{"formula": "Ca₂O₄Zr", "sg": "Pbam", "xc": "the Bethe-Salpeter equation (on r2SCAN's bands)", "BSE binding energy of the lowest singlet exciton [eV]": 0.812, "exciton singlet–triplet splitting [meV]": 36.9, "splitting between the lowest singlet and the first non-dark singlet [meV]": 312, "E(first bright exciton) − E(S_1) [meV]": 346}
{"formula": "GeO₃Pb", "sg": "R3̄", "xc": "r2SCAN", "ρ [g cm⁻³]": 6.76, "signed distance to the hull of all other phases (positive above) [meV atom⁻¹]": -19, "energy of cohesion [eV per atom]": 4.69, "experiment": "GeO3Pb (phase not stated): density 6.54 g/cm³ (single crystal)"}
{"formula": "HgSiSb2", "sg": "I-42d", "xc": "HSE06", "remark": "without spin-orbit coupling", "calculated energy gap [eV]": 0.1}
{"formula": "hexagonal GaInO₃", "xc": "r2SCAN+rVV10", "enthalpy of formation [eV per atom]": -2.0}